ZrVHg in No. 107 / PET-OMat-S (machine-learned potential) / atomic volume: 19.1 Å3/atom
SC16 GaAs in No. 205 / GFN1-xTB (tight binding) / bulk elastic modulus: 53 GPa; vs measured: GaAs (cubic, F-43m): bulk modulus 75 GPa
ordered Sc0.5Al0.5N in No. 166 / r²SCAN+D3(BJ)-ATM (remark: without LO-TO splitting) / ω_max(Γ): 708 cm^-1
Zr5Al2C3 in R-3m / vdW-DF-cx (remark: doubtful: it includes the strain energy of another functional's geometry) / formation enthalpy: -0.82 eV per atom
Hf2Ti2VN5 in No. 139, external pressure of 16 GPa / DFT-PBEsol / unit cell dimension a: 3.013 angstrom / length of lattice vector c: 21.16 angstrom / density: 9.920 g cm⁻³ / mean nearest-neighbour (NN) spacing: 2.046 angstrom / shortest Hf–X distance (X in the first shell): 2.125 angstrom / distance from Hf to its farthest first-shell neighbor: 2.270 angstrom
WTi4C5 in No. 166, (10-10) biaxial strain, ε = +2% / DFT-PBE / density of states within about 0.2 eV of the Fermi energy: 0.243 states/eV per atom / E_strain: 14.39 meV per atom / mean in-plane stress (negative in compression): 10.99 GPa
GdYH2O4 in No. 6 / DFT-PBEsol / mean bond length between the Gd site and its 7 nearest neighbours: 2.355 angstrom
HgFeF5 in No. 15 / PBE+U / highest spin magnetic moment among all atomic sites: 4.410 μ_B
Mo3Ir in Pm-3n, +2.4% biaxial strain in the (001) plane / DFT-PBEsol / calculated energy band gap: 0.00 eV; vs measured: unstrained Mo3Ir (Pm-3n): band gap 0 eV (a metal, no gap)
BaSr2Ti3O9 in No. 164, (0001) biaxial strain, ε = +0.5% / DFT (r2SCAN) (remark: doubtful: the result may have an error that comes from the set-up or the analysis) / CBM effective mass: 0.63 m_e
Mn3Ni3Sn2 in No. 38, (001) biaxial strain, ε = +1.2% / DFT-PBEsol / distance from Ni to its farthest first-shell neighbor: 2.871 angstrom / out-of-plane strain ε⊥ for the (001) orientation: -1.106 %
Mo3C in No. 62 / LAK (remark: doubtful: it includes the strain energy of another functional's geometry) / formation enthalpy: 0.09 eV per atom
fluorite-type Al2Cu in Fm-3m, at 5 GPa / EAM (force field) (remark: without LO-TO splitting) / ω_max(Γ): 252 cm^-1
ordered SrMnSi0.5Ge0.5 in No. 25 / DFT-PBE / net spin moment: 1.23 μ_B/atom
GaAlAsSb in Pmm2 / DFT (r2SCAN) / isotropic shear modulus μ (Hill approximation): 38.70 GPa / aggregate Young's modulus Y (VRH): 96.49 GPa / ν (Hill average): 0.247 / Vickers hardness (empirical model): 5.844 GPa / polycrystalline longitudinal sound velocity: 4.948 km s⁻¹
Hf4CAs4 in No. 139 / DFT-PBEsol (remark: doubtful) / density of states within about 0.2 eV of the Fermi energy: 0.206 states/eV per atom
ordered Mg0.5Zn0.5Se in No. 160 / DFT-PBEsol / CBM effective mass: 0.12 m_e
W2CoPt in No. 25, external pressure of 4 GPa / DFT-PBEsol / atomic volume: 13.8 Å3/atom
ordered CuCl0.25I0.75 in No. 8, +3.6% [001]/[010] shear strain / DFT-PBEsol / hole effective mass mh* harmonically averaged over directions: 0.518 m_e / E_strain: 1.426 meV per atom / τ: 0.527 GPa
BiSb3Se4Te2 in Pm, +3% biaxial strain in the (001) plane, other dimensions held / HSEsol / calculated energy band gap: 0.61 eV
ordered AlAs0.5P0.5 in No. 160, (11-20) biaxial strain, ε = +0.5% / DFT-PBEsol (remark: without LO-TO splitting) / ω_max(Γ): 435 cm^-1
AuSn8Sb in No. 21, (100) biaxial strain, ε = +3% / r²SCAN+rVV10 (remark: doubtful) / density of states within about 0.2 eV of the Fermi energy: 0.494 states/eV per atom
Na4AsBr in No. 139, -3% biaxial strain in (001), no Poisson relaxation / PET-OMAD-S (machine-learned potential) / E_strain: 7.578 meV per atom / mean in-plane stress (negative in compression): -1.535 GPa
Li2TaAsO6 in R-3 / DFT-PBEsol / θD from elastic constants: 663.4 K
ScHg3C in Pm-3m / DFT-PBE / atomic volume: 21.0 Å3/atom
ordered Hf0.5Zr0.5O2 in No. 4, (100) biaxial strain, ε = -0.8% / DFT-PBE / CBM effective mass: 1.60 m_e
SnO2 in No. 227 / DFT-PBEsol / static dielectric constant κ: 7.1; vs measured: SnO2 (P42/mnm): static permittivity 9 (ceramic)
Ge2Sc2S2Te3 in No. 8 / DFT (LDA) / CBM effective mass: 0.64 m_e
wurtzite InAs / PBEsol+D3(BJ) / lowest ω_opt(Γ) (< 0 if imaginary): 36.63 cm^-1
TiMoIrAg in No. 25 / PET-OMat-S (machine-learned potential) / lowest ω_opt(Γ) (< 0 if imaginary): 57.18 cm^-1
In2GaSbAs4 in No. 82 / DFT-PBEsol / density of states within about 0.2 eV of the Fermi energy: 0.281 states/eV per atom
ScNbO4 in P-4m2 / DFT-PBE / hole effective mass mh* harmonically averaged over directions: 1.271 m_e